Simulation summary

r²SCAN, of the electrons alone, at long wavelengths gives SnICl (Pnma, no. 62) a double refraction of 0.188 and a refractive index of 2.570.